Calculated properties

PET-MAD (a learned potential) run on adsorbed oxygen on a single-layer Rh skin on Cu(111) (slab strained by +5%) finished: O adsorption energy at 1/4 ML = -3.34 eV, O adsorption energy from 1/4 to 1/2 ML = -2.54 eV, O adsorption energy from 1/2 to 1 ML = -1.11 eV, upright O vibration at 1/4 ML = 539 cm⁻¹